First-principles data

Q: What does r²SCAN+rVV10 give for monoclinic CrNb2Mo2O14 [Cm]?
A: The bulk modulus K is 77 GPa.